| Compound | Symmetry | Case | Theory | Remark | Result |
|---|---|---|---|---|---|
| SiO2(101) (α-cristobalite, 4.9 Si-H/nm²) | - | butanethiol adsorbed, 1.63 nm² cell | transition-state theory on optB88-vdW//r2SCAN+rVV10 | not checked against measurements | lg(k_des/s⁻¹), molecular desorption, T = 150 °C 11.3; lg(k_des/s⁻¹), molecular desorption, T = 250 °C 12.3; lg(k_des/s⁻¹), molecular desorption, T = 350 °C 13.0 |
| monoclinic HfO2 | P21/c, No. 14 | hafnium-site vacancy, charge +1, spin 1/2, about C1 symmetry, nucleus: O with 3 Hf at 2.04 to 2.10 Å, 2.82 Å from the atom with the most spin | PBEsol on HSE06 geometries | a lower, rearranged state exists; the state is in doubt | isotropic ¹⁷O hyperfine constant A_iso -3.87 MHz; anisotropic ¹⁷O hyperfine coupling constant b (A∥ = a + 2b) -3.57 MHz; N↑ − N↓ in the atom's Voronoi cell 0.020 electrons |
| amorphous Al2O3 with 7.2 OH/nm² | - | reaction Mo(CO)6 → Mo(CO)5* + CO at a full inhibitor layer of HCOOH (bound by HCOOH + OH* → CHO2* + H2O; 4.5 per nm²), 1.11 nm² cell, gas at 10 Pa | transition-state theory on ωB97M-V//r2SCAN+rVV10 | not checked against measurements; from a constrained structure, not a true saddle; one patch of a glass that a learned potential made; the slab has a lower form; with estimated vibrations | common logarithm of the forward reaction rate coefficient (per second, from the adsorbed state) at 250 °C -9.0 |
| Si(111), with one H on each top Si atom | - | reaction Si-H* + AlCl3 → Si-AlCl2* + HCl (ligand exchange on a hydrogen-ended surface), 1.15 nm² cell | transition-state theory on RPBE//r2SCAN+rVV10 | not checked against measurements | log10 of the gas-surface reaction rate per available site (s⁻¹) at a reactant partial pressure of 1 Torr and 100 °C -20.2; log10 of the gas-surface reaction rate per available site (s⁻¹) at a reactant partial pressure of 1 Torr and 200 °C -15.5; log10 of the gas-surface reaction rate per available site (s⁻¹) at a reactant partial pressure of 1 Torr and 300 °C -12.5; log10 of the gas-surface reaction rate per available site (s⁻¹) at a reactant partial pressure of 1 Torr and 400 °C -10.3 |
| reaction Ir(cyclo[CCH2CH2CHCHCH2CH2CH])(EtCp)* → Ir(EtCp)* + cyclo[CCH2CH2CHCHCH2CH2CH]* on Si-terminated IrSi(011) (axes b < a < c) | - | - | optB88-vdW//rev-vdW-DF2 | this method puts whole depositions too far uphill | energy change of the surface reaction, each species adsorbed on its own -0.69 eV |
| Dy-doped rutile TiO2 with 2 Dy replacing Ti and 1 O vacancy per 16 formula units | - | lowest arrangement found, stress-free, space group P1, the ideal rutile cell's axes a ≤ b, single domain at 0 K and fixed strain | r2SCAN+rVV10 with PBEsol's Born charges and ε∞ | this method missed its lab check; the rutile cell is partly reconstructed; the rutile cell can't hold a distortion that may lower it; the cell is polar, so this may be a frozen ferroelectric's response; undoped rutile TiO2 comes out much too soft | minimum eigenvalue of the total (electronic + ionic) dielectric tensor 35.9; principal static dielectric constant ε_2 (ε_1 ≤ ε_2 ≤ ε_3) 79.8; ε_static (largest eigenvalue) 135 |
| free-standing (100) slab of monoclinic (P21/c) ZrO2 with 6 cation layers | - | in-plane lattice relaxed, with areas as cut, bare | r2SCAN+rVV10 | not checked against measurements; the k-mesh can miss a band edge | mean electron affinity χ of the two faces, referenced to the bulk conduction band minimum 3.64 eV |
| Ni–Pb pair (neutral atoms, isolated) | - | lowest electronic state found, head-on collision, by centre-of-mass energy | scalar-relativistic LDA | not checked against measurements; lacks spin-orbit coupling, which matters here | classical turning point at 1 eV 1.772 Å; classical turning point at 3 eV 1.710 Å; classical turning point at 10 eV 1.576 Å; classical turning point at 30 eV 1.386 Å; classical turning point at 100 eV 1.135 Å |
| amorphous InZnO_x (In/Zn = 1/3) | - | O atom (bonded to 1 In and 3 Zn; 3.20 Å from the defect) at interstitial H (charge -1; as H on metal; nearest metals Zn at 1.6 Å, Zn at 1.8 Å, In at 2.2 Å, Zn at 2.6 Å and Zn at 3.4 Å) | DFT-r2SCAN | not checked against measurements; a learned potential made the glass; usually not the lowest form at this charge; includes a lasting rearrangement of the glass; without the cell's charged background, about 0.2 eV higher per unit of positive charge; with the core hole its sign may differ | initial-state O 1s core-level binding energy shift relative to the O average in the defect-free film 0.51 eV; defect-induced initial-state shift in the O 1s binding energy of the same atom 0.05 eV |
| Br-covered Mo(111) surface (atomic Br adlayer) | - | 1.2 nm² cell | optB88-vdW//rev-vdW-DF2 | - | average formation energy per adsorbate with respect to Br2 gas, 0.8 adsorbates/nm² -2.85 eV; average formation energy per adsorbate with respect to Br2 gas, 5.0 adsorbates/nm² -2.96 eV; average formation energy per adsorbate with respect to Br2 gas, 5.8 adsorbates/nm² -2.96 eV; average formation energy per adsorbate with respect to Br2 gas, 6.7 adsorbates/nm² -2.86 eV; average formation energy per adsorbate with respect to Br2 gas, 7.5 adsorbates/nm² -2.72 eV; average formation energy per adsorbate with respect to Br2 gas, 9.2 adsorbates/nm² -2.33 eV |
| amorphous InGaZnO4 (cooled at 3 K/ps) | - | O atom (bonded to 2 In and 1 Zn; 3.36 Å from the defect) at an O vacancy (charge +2; the missing O was bonded to 1 In and 2 Ga; nearest metals Ga at 2.4 Å, Zn at 2.7 Å, Ga at 2.7 Å, In at 2.8 Å and Zn at 2.8 Å) | DFT-r2SCAN | not checked against measurements; a learned potential made the glass; without the cell's charged background, about 0.2 eV higher per unit of positive charge; with the core hole its sign may differ | initial-state O 1s core-level binding energy shift relative to the O average in the defect-free film -0.48 eV; defect-induced initial-state shift in the O 1s binding energy of the same atom 0.01 eV |
| gaseous SbEt3 | - | name: triethylantimony | binary-encounter-Bethe (BEB) theory on Hartree-Fock orbitals with an ωB97M-V threshold | not checked against measurements | total ionization cross section at an incident electron energy of 10 eV 0.647 Å²; total ionization cross section at an incident electron energy of 12 eV 1.68 Å²; total ionization cross section at an incident electron energy of 15 eV 3.68 Å²; total ionization cross section at an incident electron energy of 20 eV 8.50 Å²; total ionization cross section at an incident electron energy of 30 eV 15.3 Å²; total ionization cross section at an incident electron energy of 50 eV 20.6 Å² |